compound; space group; functional; remark; result
CeNiSb2; P4/nmm; r2SCAN meta-GGA; doubtful: it includes the strain energy of another functional's geometry; formation energy from the elements -0.77 eV per atom
SnGeSeTe; R3m; HSE06 hybrid DFT; -; m_e* 0.25 m0